Calculated properties

Q: What does rev-vdW-DF2 give for O3 on unpassivated, bare Cu(100) (molecular adsorbate, areal density 0.99 nm⁻²) (remark: at best metastable, as a reacted form is lower in r2SCAN+rVV10)?
A: The shortest O-Cu bond length between adsorbate and surface is 1.97 Å.